Calculated properties

Task: estimate the optB86b-vdW result for a bilayer of GaSe-type Ga2SeTe (Se-Ga-Ga-Te from the bottom) on SnSe2 sliding from AbC AccA to AbC BaaB stacking (sites lettered from the bottom, anions in capitals, strained to a common lattice) (remark: not checked against measurements; rough, as the gap is nearly or fully closed).
Answer: change in electrostatic potential difference across the slab (vacuum above minus vacuum below) 8.5 mV and switchable 2D sheet polarization (half the size of the change in dipole per area normal to the plane) 0.038 pC/m

Q: What does HSE06-D3(BJ) on r2SCAN+rVV10 geometries give for a bilayer of PtSSe (S-Pt-Se from the bottom) on GaS sliding from AbbA BaC to AbbA CbA stacking (stacking listed bottom to top, anions in uppercase, layers strained to a common in-plane lattice constant) (remark: not checked against measurements)?
A: The change in electrostatic potential difference across the slab (vacuum above minus vacuum below) is -88.4 mV and the switchable 2D sheet polarization (half the size of the change in dipole per area normal to the plane) is 0.392 pC/m.

Q: What does HSE06-D3(BJ) on r2SCAN+rVV10 geometries give for a bilayer of GaSe-type GaInS2 (S-Ga-In-S from the bottom) on HfSe2 sliding from AbC AccA to AbC BaaB stacking (stacking listed bottom to top, anions in uppercase, layers strained to a common in-plane lattice constant) (remark: not checked against measurements)?
A: The change in electrostatic potential difference across the slab (vacuum above minus vacuum below) is -40.0 mV and the switchable 2D sheet polarization (half the size of the change in dipole per area normal to the plane) is 0.177 pC/m.

Q: What does HSE06-D3(BJ) on r2SCAN+rVV10 geometries give for an anti-aligned CdCl2-on-ZrSe2 bilayer under in-plane interlayer translation from the AbC AcB to the AbC BaC registry (stacking listed bottom to top, anions in uppercase, layers strained to a common in-plane lattice constant) (remark: not checked against measurements)?
A: The change in electrostatic potential difference across the slab (vacuum above minus vacuum below) is -7.8 mV and the switchable 2D sheet polarization (half the size of the change in dipole per area normal to the plane) is 0.035 pC/m.